## Ac1 K2 O5 Rh1 in #71
r2SCAN results
Vzz at the K nucleus: -3.13 ×10²¹ V/m²
η of the EFG at K: 0.08
magnitude of e²qQ/h at the K site: 4.57 MHz
highest nuclear quadrupole resonance frequency of potassium: 2.29 MHz
Vzz at the Rh nucleus: -2.59 ×10²¹ V/m²
η of the EFG at Rh: 0.62

## YNiSi3 in Cmmm
r2SCAN results
R(450 nm): 51 %
R(550 nm): 51 %
R(633 nm): 51 %
R(650 nm): 50 %

## O8 Sr1 Ti1 V2 in #164
r2SCAN results
titanium 3d occupation number per atom: 1.9
Ti 3d-band center vs. VBM (occupied states): -3.52 eV
vanadium 3d occupation number per atom: 2.9
V 3d-band center vs. VBM (occupied states): -3.18 eV
oxygen 2p occupation number per atom: 4.8
O 2p-band center vs. VBM (occupied states): -2.20 eV

## Ti2Ni2IrPdAl2 in P-4m2
r2SCAN results
formation energy from the elements: -0.76 eV/atom